Calculated properties

[SevenNet-0 (machine-learned potential)] MgSbSe2Br (No. 12), (010) facet, 7.9 Å film: surface energy per unit area = 0.28 J/m²
[LDA] Mg8La (No. 139), (110) facet, 13.6 Å film (remark: doubtful: it includes the strain energy of another functional's geometry): surface energy per unit area = 0.81 J/m²
[PBEsol+DMFT] Ca2CoTeO6 (P21/c), (010) surface, 11.2 Å film: highest long-lived on-site d-electron moment in the paramagnetic (PM) phase = 3.686 μB, largest equal-time local magnetic moment of any d shell = 3.724 μB
[r²SCAN+rVV10] NiCu5 (No. 38), (010) facet, 6.3 Å film: density of states within about 0.2 eV of the Fermi energy = 0.416 states/eV per atom
[vdW-DF-cx] Mg2AuAg (No. 225): density of states within about 0.2 eV of the Fermi energy = 0.273 states/eV per atom, average electron speed at the Fermi level = 12.67 10⁵ m/s
[HSE06] WTiO4 (P21) (remark: doubtful: it includes the strain energy of another functional's geometry): enthalpy of formation = -2.36 eV per atom
[r2SCAN] Sr2Pt3Ga4Sn (No. 115), point defect Ca_Sr, 1 in 8: density of states within about 0.4 eV of the Fermi energy = 0.435 states/eV per atom
[rMS-RPBEl] Ta4WSe10, point defect Bi_Ta (site 4 of 4) in a sheet, 1 in 8 (remark: doubtful: it includes the strain energy of another functional's geometry): substitution energy E_sub = 3.14 eV
[LDA] Pb3Sn2Se4Te (R3m), (11-20) surface, 4.3 Å film: computed VBM–CBM gap = 1.11 eV
[MACE-MPA-0 (machine-learned potential)] Ni2Sn (No. 194): enthalpy of formation = -0.15 eV per atom
[r²SCAN+rVV10] Cr2Si2O7 (No. 12) (remark: not the ground state): max. atomic spin moment m_s = 2.590 μB
[PBEsol] BaZn2GeSi (I4mm), neutral Ge vacancy, 25-atom cell: density of states within about 0.4 eV of the Fermi energy = 0.267 states/eV per atom
[HSE06] TaNi2Al5 (I4/mmm), (100) surface, 3.9 Å film (remark: doubtful: it includes the strain energy of another functional's geometry): surface energy per unit area = 1.93 J/m²
[HSE06] Ni2PbPtO6 (No. 146), point defect Li_i (q = 0), 40-atom cell, from the pure elements (remark: doubtful: it includes the strain energy of another functional's geometry): defect formation enthalpy ΔH_f = -1.12 eV
[r2SCAN] CsRb2OsO4 (I-4m2), Ir substituting for Os, 1 in 4 (remark: doubtful: two programs disagree under PBEsol): substitution energy E_sub = 0.92 eV
[r²SCAN+rVV10] α-NbPd3, vanadium substitutional on Pd (site 2 of 2), 1 in 27: substitution energy E_sub = 1.04 eV
[r²SCAN+rVV10] RhAsS (No. 29), point defect Ni_Rh, 1 in 8: net μ_spin per cell = 1 μB, max. atomic spin moment m_s = 0.618 μB
[r2SCAN] Mg4GaSn, (101) slab, about 11 Å thick ({111} on the underlying cubic axes), with Al for the outermost Mg: workfunction = 4.01 eV
[r2SCAN] CaV3Sb4 (No. 69), point defect Sn_Sb (6-fold site), 1 in 16: density of states within about 0.4 eV of the Fermi energy = 0.713 states/eV per atom
[r2SCAN] ordered Hf0.5Zr0.5B2 (No. 191), (11-20) facet, 7.9 Å film: mean nearest-neighbour (NN) spacing = 2.009 Å, geometric slab thickness excluding atomic radii = 6.512 Å, minimum nearest-neighbour distance = 1.725 Å
[HSE06] VPt3, (001) slab, about 9 Å thick ({0001} on the underlying hexagonal axes), with Rh for the outermost Pt: computed VBM–CBM gap = 0.00 eV
[r2SCAN] Ba4LaRu3O12 (R-3m), Mo substituting for Ru (site 1 of 2), 1 in 6 (remark: not the ground state): substitution energy E_sub = -3.24 eV
[PBEsol] InGa6P3Sb4 (No. 8), point defect Sb_Ga (q = 0) (site 1 of 6), 42-atom cell, from the pure elements: defect formation enthalpy ΔH_f = 1.49 eV
[HSE06] In2AlAs3 (No. 186), point defect Zn_In (site 1 of 2), 1 in 16 (remark: doubtful: it includes the strain energy of another functional's geometry): substitution energy E_sub = 0.74 eV
[r²SCAN+D3(BJ)-ATM] Sr2Ag4BiSb3 (No. 21), point defect As_Sb (4-fold site), 1 in 9: substitution energy E_sub = 0.09 eV
[HSE12s] Ti4Co7Ge6 (No. 229): density of states within about 0.4 eV of the Fermi energy = 0.767 states/eV per atom
[r2SCAN] pyrite-type SnO2 (Pa-3), Lu substituting for Sn, 1 in 8: lattice constant a = 5.142 Å, avg. dopant–NN distance (6 neighbors) = 2.211 Å, atomic volume change ΔΩ/Ω_0 = 2.408 %
[HSE06] Hf2ZrSe6, two-dimensional structure: ionization potential (IP) = 6.15 eV
[HSE06] lanthanum orthoantimonate (No. 15), (001) facet, 4.1 Å film: computed minimum vertical band gap = 3.773 eV
[r2SCAN] Fe2Rh3Cu (No. 164): elastic stiffness constant C13 = 129.1 GPa, elastic stiffness constant C33 = 387.8 GPa, elastic stiffness constant C44 = 73.28 GPa, max. atomic spin moment m_s = 3.459 μB, Poisson's ratio from the Hill-averaged bulk and shear moduli = 0.323, longitudinal wave speed c_L in a polycrystal = 5.696 km s⁻¹
[PBEsol] ReCr2O6 (No. 136), (100) facet, 9.0 Å film: magnetic moment = 0.59 Bohr magnetons per atom
[GAM] YMnRuC2 (No. 119), point defect Vac_Ru (q = 0), 25-atom cell (remark: doubtful): net μ_spin per cell = 5.247 μB